We ran r2SCAN on cubic MnPdHg₈ in Pm3̄m, No. 221 and found that its average volume per atom is 25.3 A^3/atom.

When rhombohedral CoSiTe₃ in R3̄, No. 148 is calculated with r²SCAN+rVV10, the average volume per atom is 25.4 A^3/atom.

We ran r2SCAN on Ca8Ge in Fm-3m and found that its average volume per atom is 41.4 A^3/atom.

We ran r2SCAN on cubic ZnMn₂Se₄ in Fd3̄m, No. 227 and found that its average volume per atom is 21.6 A^3/atom.

When orthorhombic CsMn₂Be₂As₃ in Pmma, No. 51 is calculated with r²SCAN+rVV10, the maximum local magnetic moment is 3.89 Bohr magnetons, the magnetisation μ0M is 0.00 T and the FM stabilisation energy against the most favourable competing order is -338 meV per magnetic atom.

We ran r2SCAN on VMnB8 in C2/m and found that its average volume per atom is 7.5 A^3/atom.

When orthorhombic K₄Nb₂W₃O₁₆ in Fmm2, No. 42 is calculated with r2SCAN, the theoretical density is 5.92 g/cm^3, the formation energy with respect to competing phases is 71 meV per atom and the cohesion energy is 5.90 eV atom⁻¹.

We ran r2SCAN on hexagonal ThCoAl in P6̄2m, No. 189 and found that its theoretical density is 9.37 g/cm^3, its formation energy with respect to competing phases is 11 meV per atom, its cohesion energy is 5.17 eV atom⁻¹ and its D(EF) is 0.65 per eV per atom.